Calculated properties

PBE run on GaAlBi₂ [P4̄m2] (remark: without LO-TO splitting) finished: highest phonon wavenumber at q = 0 (without LO–TO splitting) = 275 cm⁻¹